First-principles data

monoclinic HfO2 (P21/c), F on O's site next to Ti on Hf's site, charge -1, spin 1, on the O site with 3 Hf at a mean 2.08 Å, about C1 symmetry, nucleus: O with 3 Hf at 2.10 to 2.19 Å and 1 Ti at 2.23 Å, 2.23 Å from the atom with the most spin; HSE06; ¹⁷O A<sub>iso</sub>: 1.81 MHz; anisotropic ¹⁷O hyperfine coupling constant b (A∥ = a + 2b): -0.97 MHz; net unpaired spin inside the atomic Voronoi polyhedron: 0.041 electrons; s-projected spin magnetization within the atom's PAW sphere: -0.001 electrons; p-orbital spin population in the atom's PAW sphere: 0.005 electrons
monoclinic ZrO<sub>2</sub> (P2<sub>1</sub>/c), (Cl<sub>O</sub>–La<sub>Zr</sub>) defect complex, charge +1, spin 1/2, on the O site with 3 Zr at a mean 2.09 Å, about C1 symmetry, nucleus: O with 4 Zr at 2.17 to 2.28 Å, 2.8 Å from the atom with the most spin; PBEsol on HSE06 geometries (remark: this charge is never the stable one); ¹⁷O A<sub>iso</sub>: -3.67 MHz; anisotropic ¹⁷O hyperfine coupling constant b (A∥ = a + 2b): -5.44 MHz; oxygen-17 quadrupole coupling constant (QCC): -0.95 MHz; net unpaired spin inside the atomic Voronoi polyhedron: 0.033 electrons
alpha-Al2O3 (R-3c), Hf on Al's site next to La on Al's site, charge +2, spin 1/2, about C1 symmetry, nucleus: O with 4 Al at 1.85 to 1.97 Å, 2.58 Å from the atom with the most spin; PBEsol on HSE06 geometries; ¹⁷O A<sub>iso</sub>: -2.27 MHz; anisotropic ¹⁷O hyperfine coupling constant b (A∥ = a + 2b): -6.60 MHz; oxygen-17 quadrupole coupling constant (QCC): 1.86 MHz; net unpaired spin inside the atomic Voronoi polyhedron: 0.039 electrons
ordered Hf<sub>0.5</sub>Zr<sub>0.5</sub>O<sub>2</sub> (Pc), (Mg<sub>Hf</sub>–Y<sub>Hf</sub>) defect complex, polar orthorhombic phase, Hf and Zr in alternate (001) planes, charge 0, spin 1/2, about C1 symmetry, nucleus: O with 2 Zr at 2.03 to 2.06 Å and 1 Y at 2.25 Å, 2.66 Å from the atom with the most spin; HSE06 (remark: a lower, rearranged state exists); ¹⁷O A<sub>iso</sub>: -5.48 MHz; anisotropic ¹⁷O hyperfine coupling constant b (A∥ = a + 2b): -4.63 MHz; oxygen-17 quadrupole coupling constant (QCC): 1.07 MHz; quadrupolar asymmetry parameter η<sub>Q</sub>: 0.35; net unpaired spin inside the atomic Voronoi polyhedron: 0.025 electrons; s-projected spin magnetization within the atom's PAW sphere: 0.001 electrons